As measured, PtS (P42/mmc) has a formation enthalpy of -81.6 kJ/mol (cooperite). Within MS2, PtS [P42/mmc] is found to have an enthalpy of formation of -0.31 eV per atom. Within r2SCAN+D3, Ba2BiInS5 [Cmc21, no. 36] is found to have an enthalpy of formation of -1.52 eV per atom. Pt2B [P63/mmc] was studied in RPBE, where its enthalpy of formation equals -0.19 eV per atom. LiCrGe2O6 [P21/c, no. 14] was studied in BEEF-vdW, where its enthalpy of formation equals -1.82 eV per atom.